DFT results

When Bi$_{3}$InTa$_{4}$O$_{16}$ (space group P2, No. 3) (temperature: 300) is calculated with Boltzmann equation in r2SCAN, the mean lattice thermal conductivity in r2SCAN at 300 K is 1.99 W/(m K), the lattice thermal conductivity in its worst direction at 300 K by the Boltzmann equation in r2SCAN is 1.67 W/(m K), the ratio of the best direction's lattice thermal conductivity to the worst's at 300 K by the Boltzmann equation in r2SCAN is 1.52, the mean width of the phonons, as a share of their frequency, at 300 K by the Boltzmann equation in r2SCAN is 3.23 % and the share of the lattice thermal conductivity that is tunnelling between modes at 300 K by the Boltzmann equation in r2SCAN is 28.49 %.
When Nb$_{2}$CoGa$_{3}$ (space group P6$_{3}$/mmc, No. 194) is calculated with r²SCAN, the spin polarisation of the current, negative for the minority spin is 0.00 %, the lowest plasma frequency of any direction is 1.45 eV, the highest plasma frequency of any direction is 2.31 eV, the resistivity times mean free path is 28.4 10⁻¹⁶ Ω m², the resistivity times mean free path, along the best axis is 22.7 10⁻¹⁶ Ω m² and the resistivity times mean free path, along the worst axis is 57.4 10⁻¹⁶ Ω m².
When PaCo$_{12}$B$_{6}$ (space group R-3m, No. 166) is calculated with r²SCAN, the theoretical band gap is 0.00 eV.
When NaCd$_{3}$O$_{4}$ (space group Pm-3m, No. 221) is calculated with r²SCAN, the bulk modulus is 125 GPa.
When the (11-1) surface of LaCuTeS (space group P21/c) is calculated with r²SCAN, the surface energy is 0.49 J/m².
We ran r²SCAN on BaPd$_{2}$Zn$_{2}$ (space group I4/mmm, No. 139) (spin-orbit: if heavy) and found that its resistivity at 300 K of a square wire 8 nm wide in r2SCAN, with any correction for spin-orbit coupling is 22.0 μΩ cm.
We ran r²SCAN on the (10-13) surface of La2GdO3 (space group P-3m1) and found that its work function is 2.77 eV.
When Y$_{3}$ScO$_{6}$ (space group Ia-3, No. 206) (temperature: 300, grain: 20) is calculated with Boltzmann equation in PET-MAD, on a structure that the potential relaxed and DFT didn't, the mean lattice thermal conductivity at 300 K by the Boltzmann equation in a learned potential is 8.21 W/(m K), the lattice thermal conductivity in its best direction at 300 K by the Boltzmann equation in a learned potential is 8.21 W/(m K), the lattice thermal conductivity in its worst direction at 300 K by the Boltzmann equation in a learned potential is 8.21 W/(m K), the ratio of the best direction's lattice thermal conductivity to the worst's at 300 K by the Boltzmann equation in a learned potential is 1.00, the mean lattice thermal conductivity with one isotope of each element at 300 K by the Boltzmann equation in a learned potential is 8.21 W/(m K) and the mean width of the phonons, as a share of their frequency, at 300 K by the Boltzmann equation in a learned potential is 1.80 %.
When Hf$_{6}$NiSn$_{2}$ (space group P-62m, No. 189) is calculated with the bands' velocities (r2SCAN, with PBEsol's spin-orbit correction), the plasma energy in r2SCAN, with any correction for spin-orbit coupling is 4.05 eV.
We ran r2SCAN+rVV10 on Ag$_{2}$BeSiTe$_{4}$ (space group I-4, No. 82) and found that its lattice thermal conductivity along a at 300 K by the Boltzmann equation in r2SCAN is 1.57 W/(m K), its lattice thermal conductivity along b at 300 K by the Boltzmann equation in r2SCAN is 1.57 W/(m K), its lattice thermal conductivity along c at 300 K by the Boltzmann equation in r2SCAN is 1.31 W/(m K), its free path beyond which half of the heat is carried at 300 K by the Boltzmann equation in r2SCAN is 38.2 nm, its mean lattice thermal conductivity with one isotope of each element at 300 K by the Boltzmann equation in r2SCAN is 1.50 W/(m K) and its share of the heat-carrying phonons' scattering that is by four-phonon collisions at 300 K by the Boltzmann equation in r2SCAN is 23.0 %.
We ran PBEsol+DMFT at 600 K with no U on the anions, paramagnetic, at long wavelengths on spinel CoFe2O4 (space group Fd-3m) and found that its long-wave refractive index by DMFT is 1.899. In the lab, it shows a refractive index of 2.48 (at 589 nm).
When Y3CuO (space group Cmcm) is calculated with r²SCAN, the density is 5.64 g/cm³, the energy above competing phases is 40 meV/atom, the cohesive energy is 5.17 eV/atom and the states at Fermi level is 0.68 per eV per atom.
We ran phonons at Γ and the response to a field (r2SCAN+rVV10) on Ag$_{2}$MgGeS$_{4}$ (space group I-4, No. 82) and found that its static permittivity, as AMSET was given it is 8.1 and its polar phonon's effective energy is 35 meV.
We ran HSEsol on AgZn$_{2}$InTe$_{4}$ (space group I-4, No. 82) and found that its magnetic moment is 0.00 μB per atom.
When Nd3Rh3Si (space group C2/m) is calculated with PBEsol, the logarithmic mean energy of the phonons that couple is 10.8 meV, the London penetration depth without defects is 100 nm, the coherence length without defects is 414 nm and the product of λ and the phonons' mean square energy is 108 meV².
When RbVO$_{3}$ (rubidium metavanadate) (space group Pbcm, No. 57) is calculated with r2SCAN+rVV10, the formation energy is -2.57 eV per atom.
We ran r²SCAN on In$_{3}$AlAs$_{4}$ (space group P-43m, No. 215) and found that its lattice thermal conductivity along a at 300 K by the Boltzmann equation in r2SCAN is 17.45 W/(m K), its lattice thermal conductivity along b at 300 K by the Boltzmann equation in r2SCAN is 17.45 W/(m K), its lattice thermal conductivity along c at 300 K by the Boltzmann equation in r2SCAN is 17.45 W/(m K), its free path beyond which half of the heat is carried at 300 K by the Boltzmann equation in r2SCAN is 259.6 nm, its mean lattice thermal conductivity with one isotope of each element at 300 K by the Boltzmann equation in r2SCAN is 17.47 W/(m K) and its share of the heat-carrying phonons' scattering that is by four-phonon collisions at 300 K by the Boltzmann equation in r2SCAN is 13.5 %.
We ran r2SCAN+U+rVV10 on Rb3Mn2Cl7 (space group I4/mmm) and found that its formation energy is -1.99 eV per atom.
We ran Boltzmann equation in r2SCAN, with Li's mass set to 23 on Li8TiS6 (space group P63cm) (temperature: 300, mass of: Li, mass: 23.0) and found that its mean lattice thermal conductivity at 300 K by the Boltzmann equation in r2SCAN, with one element's mass changed is 2.34 W/(m K), its lattice thermal conductivity in its best direction at 300 K by the Boltzmann equation in r2SCAN, with one element's mass changed is 2.34 W/(m K), its lattice thermal conductivity in its worst direction at 300 K by the Boltzmann equation in r2SCAN, with one element's mass changed is 2.34 W/(m K), its ratio of the best direction's lattice thermal conductivity to the worst's at 300 K by the Boltzmann equation in r2SCAN, with one element's mass changed is 1.00, its mean lattice thermal conductivity with one isotope of each element at 300 K by the Boltzmann equation in r2SCAN, with one element's mass changed is 2.39 W/(m K) and its mean width of the phonons, as a share of their frequency, at 300 K by the Boltzmann equation in r2SCAN, with one element's mass changed is 2.84 %.
When Ge$_{2}$SeS (space group P2$_{1}$/m, No. 11) is calculated with r2SCAN+rVV10, the volume is 22.4 Å³ per atom.
We ran HSE06, on the structure from r2SCAN+U, of the electrons alone, at long wavelengths on AgMnVO4 (space group Pnma) and found that its birefringence is 0.036 and its refractive index is 2.143.
We ran r²SCAN on columbite magnesium niobate and found that its lattice thermal conductivity along a at 300 K by the Boltzmann equation in r2SCAN is 5.24 W/(m K), its lattice thermal conductivity along b at 300 K by the Boltzmann equation in r2SCAN is 4.95 W/(m K), its lattice thermal conductivity along c at 300 K by the Boltzmann equation in r2SCAN is 8.18 W/(m K), its free path beyond which half of the heat is carried at 300 K by the Boltzmann equation in r2SCAN is 36.5 nm, its mean lattice thermal conductivity with one isotope of each element at 300 K by the Boltzmann equation in r2SCAN is 6.17 W/(m K) and its share of the heat-carrying phonons' scattering that is by four-phonon collisions at 300 K by the Boltzmann equation in r2SCAN is 3.0 %.
We ran r²SCAN on the (110) surface of ZnSnSb$_{2}$ (zinc tin antimonide) (space group I-42d, No. 122) and found that its ionization energy is 4.70 eV.
We ran r²SCAN on MgZn$_{4}$Te$_{5}$ (space group P3m1, No. 156) and found that its lattice thermal conductivity along a at 300 K by the Boltzmann equation in r2SCAN is 11.75 W/(m K), its lattice thermal conductivity along b at 300 K by the Boltzmann equation in r2SCAN is 11.75 W/(m K), its lattice thermal conductivity along c at 300 K by the Boltzmann equation in r2SCAN is 7.65 W/(m K), its free path beyond which half of the heat is carried at 300 K by the Boltzmann equation in r2SCAN is 247.4 nm, its mean lattice thermal conductivity with one isotope of each element at 300 K by the Boltzmann equation in r2SCAN is 10.77 W/(m K) and its share of the heat-carrying phonons' scattering that is by four-phonon collisions at 300 K by the Boltzmann equation in r2SCAN is 17.1 %.